{"compound": "Hf₂VS₄Te₂", "space_group": "Cm", "method": "rev-vdW-DF2", "average first-shell bond length around the Hf site [angstrom]": 2.587}
{"compound": "Hf₅Se₃S", "space_group": "Cm", "method": "r²SCAN", "average first-shell bond length around the Hf site [angstrom]": 2.843}
{"compound": "Hf4Te5S", "space_group": "C2/m", "method": "r²SCAN", "remark": "doubtful: the result may have an error that comes from the set-up or the analysis", "average first-shell bond length around the Hf site [angstrom]": 2.763}
{"compound": "Hf₂S₂SeTe", "space_group": "Pm", "method": "r²SCAN+rVV10", "average first-shell bond length around the Hf site [angstrom]": 2.635}